First-principles data

HfRuFeGa (space group F$\bar{4}$3m)
functional: SevenNet-l3i5 (machine-learned potential)
formation energy: -0.45 eV atom⁻¹